Task: estimate the r2SCAN+rVV10 result for the etch step CF4(g) → CF3 (on 1 O) + F (on 1 Ge) (CF4 breaking its C-F bond) on bare rutile GeO2(110) (1.07 nm² cell) (remark: sensitive to the slab's thickness; charges from the smooth valence density).
Answer: net Bader charge on the Ge atom involved in the reaction at the transition state 2.60 e, net Bader charge on the O atom involved in the reaction at the transition state -1.22 e, net Bader charge on the C atom involved in the reaction at the transition state 2.60 e and net Bader charge on the F atom involved in the reaction at the transition state -0.72 e